Calculations on Bi1 Se4 V1 in P2_1/m, No. 11 (P21 starting geometry) with HSEsol yield a theoretical bandgap energy of 1.41 eV. Calculations on C5 Ge1 Si5 Sn1 in Pm, No. 6 (biaxially strained by +2% in the (001) plane) with PET-MAD-S 1.6 (machine-learned potential) yield a strain energy of 11.11 meV per atom and an average in-plane stress (σ_xx + σ_yy)/2 (tensile > 0) of 6.906 GPa. Calculations on Bi2 O6 Ru1 Ti1 in R3, No. 146 with PBEsol yield a conduction-band effective mass of 0.27 mₑ. With r2SCAN, we obtain for Lu1 O4 Ta1 in I4_1md, No. 109 a theoretical lowest direct bandgap of 3.969 eV. With r²SCAN+D3(BJ), we obtain for Pt5 S1 Se6 Te3 in P3m1, No. 156 (biaxially strained by +1% in the (0001) plane) (remark: doubtful) a lattice constant c of 25.25 angstrom and a strain perpendicular to the (0001) plane of -3.268 %. With PBEsol, we obtain for As3 Ga2 In4 Sb3 in Cm, No. 8 a volume per atom of 29.4 Å^3/atom. With PBE, we obtain for Ca1 Si2 Sn2 Zr1 in Imm2, No. 44 an E_f of -0.14 eV atom⁻¹. Calculations on Cd2HgZnSe4 in Cm (-1% biaxial strain in the (001) plane) with PBE yield a unit-cell parameter a of 14.14 angstrom, a lattice constant b of 4.259 angstrom, a lattice constant c of 7.542 angstrom, a D_calc of 5.971 g cm⁻³, an average nearest-neighbor distance of 2.578 angstrom and a minimum first-shell distance around Hg of 2.696 angstrom.